Computed values

| Formula | Space group | experimental value | Theory | Remark | Enthalpy of formation [eV/atom] |
|---|---|---|---|---|---|
| trigonal BeZn3SSe3 | No. 156 | - | PET-MAD-S 1.6 (machine-learned potential) | - | -0.9 |
| cubic ZrSn6 | No. 225 | - | rSCAN | doubtful: it includes the strain energy of another functional's geometry | 0.0 |
| tetragonal TiVN | No. 129 | - | RPA@r2SCAN | - | -1.2 |
| tetragonal Fe6PbSi | No. 123 | - | DFT (PBEsol) | - | 0.0 |
| cubic CaRhCu4 | No. 216 | - | MS2 | doubtful: it includes the strain energy of another functional's geometry | 0.0 |
| cubic InSn | No. 221 | - | vdW-DF3-opt2 | - | 0.0 |
| monoclinic CuHg2GaTe2S2 | No. 5 | - | DFT-LDA | doubtful: it includes the strain energy of another functional's geometry | -0.3 |
| monoclinic K2Pd2PtTe4 | No. 12 | - | DFT-LDA | doubtful: it relaxed to a cell whose proportions differ from the given one's by over 8% | -0.6 |
| hexagonal HfAuGa | No. 187 | - | r2SCAN+SOC | doubtful: it relaxed to a cell whose proportions differ from the given one's by over 8% | -0.6 |
| tetragonal Ag2CuTaTe4 | No. 111 | - | r2SCAN+D3(BJ)-ATM | - | -0.3 |
| orthorhombic Sc3Zr3Ru3Cu2Pt | No. 44 | - | PET-OMat-S (machine-learned potential) | - | -0.6 |
| hexagonal Mo3Ru2Ni | No. 187 | - | DFT-LDA | doubtful: it includes the strain energy of another functional's geometry | 0.1 |
| hexagonal CdO (cadmium monoxide) | No. 176 | CdO (cubic, Fm-3m): formation enthalpy -254.6 kJ/mol, or -1.319 eV/atom (293 K) | r2SCAN meta-GGA | - | -1.1 |
| tetragonal MoAu2Ag | No. 123 | - | MS-B86bl | doubtful: it includes the strain energy of another functional's geometry | 0.1 |
| tetragonal Mg3GeTe4 | No. 121 | - | r2SCAN+rVV10 | - | -0.7 |
| monoclinic ZrZnGa | No. 12 | - | AM05 | doubtful: it includes the strain energy of another functional's geometry | -0.5 |